B3LYP-D4/C-PCM with no outer waters run on aqueous [In(HPO4)(H2O)5]⁺, octahedral, singlet, ligand bound by 1 phosphoryl O, protonated at phosphoryl O; ligand, in any protonation state: phosphate finished: bond length from In to the ligand's phosphoryl O = 2.101 Å, shortest In–OH2 bond length = 2.213 Å, greatest indium–oxygen bond length to an aqua ligand = 2.224 Å